DFT results

## ordered Na0.5Li0.5Te0.5S1.5 (space group P21/m, monoclinic)
r2SCAN results
⟨q_Bader⟩(Na): 0.86 e
⟨q_Bader⟩(Li): 0.88 e
⟨q_Bader⟩(Te): 1.28 e
⟨q_Bader⟩(S): -1.01 e

## Sn2AsSe4 (space group Cc, monoclinic)
r2SCAN+rVV10 results
⟨q_Bader⟩(Sn): 1.05 e
⟨q_Bader⟩(As): 0.57 e
⟨q_Bader⟩(Se): -0.67 e

## Zn8Pt4Mg (space group I4/mmm, tetragonal)
r2SCAN results
⟨q_Bader⟩(Mg): 1.61 e
⟨q_Bader⟩(Pt): -1.08 e
⟨q_Bader⟩(Zn): 0.34 e

## PtNi5Ti2 (space group Pbam, orthorhombic)
r2SCAN results
⟨q_Bader⟩(Ti): 1.51 e
⟨q_Bader⟩(Ni): -0.37 e
⟨q_Bader⟩(Pt): -1.14 e

## Pd2PtP (space group Pnma)
r2SCAN results
⟨q_Bader⟩(Pd): 0.04 e
⟨q_Bader⟩(Pt): -0.30 e
⟨q_Bader⟩(P): 0.21 e

## SrSc2Zn9 (space group R-3m)
r2SCAN results
⟨q_Bader⟩(Sr): 1.29 e
⟨q_Bader⟩(Sc): 1.47 e
⟨q_Bader⟩(Zn): -0.47 e

## ZnIrCoHf (space group F-43m, cubic)
r2SCAN results
⟨q_Bader⟩(Hf): 1.68 e
⟨q_Bader⟩(Co): -0.29 e
⟨q_Bader⟩(Ir): -1.66 e
⟨q_Bader⟩(Zn): 0.27 e

## Cs5AsS4Cl2 (space group Amm2, orthorhombic)
r2SCAN+rVV10 results
⟨q_Bader⟩(Cs): 0.83 e
⟨q_Bader⟩(As): 1.24 e
⟨q_Bader⟩(S): -0.92 e
⟨q_Bader⟩(Cl): -0.85 e

## TaPbSbO6 (space group P-31c, trigonal)
r2SCAN results
⟨q_Bader⟩(Pb): 1.56 e
⟨q_Bader⟩(Ta): 3.01 e
⟨q_Bader⟩(Sb): 3.06 e
⟨q_Bader⟩(O): -1.27 e

## ordered Ta0.5Nb0.5VO3 (space group R3, rhombohedral)
r2SCAN+U results
⟨q_Bader⟩(Ta): 2.85 e
⟨q_Bader⟩(Nb): 2.09 e
⟨q_Bader⟩(V): 1.57 e
⟨q_Bader⟩(O): -1.35 e

## ordered Cs0.4Na0.2Li0.4I (space group C2/m, monoclinic)
r2SCAN+rVV10 results
⟨q_Bader⟩(Cs): 0.82 e
⟨q_Bader⟩(Na): 0.87 e
⟨q_Bader⟩(Li): 0.89 e
⟨q_Bader⟩(I): -0.86 e

## Y4C5 (space group Pbam)
r2SCAN results
⟨q_Bader⟩(Y): 1.75 e
⟨q_Bader⟩(C): -1.40 e